Simulation summary

Compound & Symmetry & Method & Calculated absorption onset energy minus bandgap [eV] & Photon energy hν at the 10 per micron onset of direct absorption [eV] & Coefficient of direct absorption for 589 nm light [per μm] & Ideal solar cell efficiency for a 0.5 μm thick absorber with direct absorption only [%] \\
\hline
Cs2PtVS4 & Fddd & r²SCAN+rVV10 shifted to the HSE06 gap & 0.19 & 1.14 & 4.2 & 21.5 \\